Calculated properties

Q: What does PBE give for anatase TiO2 (space group I41/amd)?
A: The lowest optical phonon at the zone centre (negative if imaginary) is 111.9 cm⁻¹, the mean electronic relative permittivity is 6.662, the long-wavelength refractive index (mean over directions) is 2.581 and the birefringence (extraordinary less ordinary index) is -0.105.
In experiments on TiO2 (I41/amd), the electronic permittivity is 6.25 (anatase, single crystal, from square of refractive index), the refractive index is 2.56 (anatase, single crystal, at 589 nm, natural mineral) and the size of the birefringence is 0.0732 (anatase, at 589 nm, 298 K).

Q: What does MACE-MPA-0 (machine-learned potential) give for ZnBa$_{2}$SO$_{6}$ (space group Fm-3m)?
A: The lowest optical phonon at the zone centre (negative if imaginary) is 80.78 cm⁻¹.

Task: estimate the GFN1-xTB (tight binding) result for wurtzite GaAs (space group P6$_{3}$mc).
Answer: lowest optical phonon at the zone centre (negative if imaginary) 46.31 cm⁻¹

Q: What does GFN1-xTB (tight binding) give for NiSi2 (space group Fm-3m) (+0.75% biaxial strain in the (001) plane)?
A: The lowest optical phonon at the zone centre (negative if imaginary) is 171.5 cm⁻¹.

Task: estimate the r²SCAN result for AlN (space group Fm-3m) (-1.6% biaxial strain in the (111) plane).
Answer: lowest optical phonon at the zone centre (negative if imaginary) 509.8 cm⁻¹

Q: What does MACE-MPA-0 (machine-learned potential) give for HfTiNb2O8 (space group C222)?
A: The lowest optical phonon at the zone centre (negative if imaginary) is 59.90 cm⁻¹.

Q: What does PBEsol give for HgCdSTe (space group P3m1) (+1.5% uniaxial strain along [11-20])?
A: The lowest optical phonon at the zone centre (negative if imaginary) is 23.98 cm⁻¹.

Q: What does PET-OMat-S (machine-learned potential) give for MoTaN$_{2}$ (space group P-6m2)?
A: The lowest optical phonon at the zone centre (negative if imaginary) is 148.3 cm⁻¹.

Task: estimate the PBEsol result for wurtzite GaP (space group P63mc).
Answer: lowest optical phonon at the zone centre (negative if imaginary) 72.38 cm⁻¹

Q: What does PBE give for ZnCdMgO$_{3}$ (space group P3m1)?
A: The lowest optical phonon at the zone centre (negative if imaginary) is 60.35 cm⁻¹.

Q: What does PET-OMAD-S (machine-learned potential) give for La$_{2}$NP (space group R-3m) (biaxial ε$_{∥}$ = +1%, (0001) plane)?
A: The lowest optical phonon at the zone centre (negative if imaginary) is -78.16 cm⁻¹.

Q: What does PET-OMat-S (machine-learned potential) give for Na2ReCl6 (space group Fm-3m)?
A: The lowest optical phonon at the zone centre (negative if imaginary) is -76.50 cm⁻¹.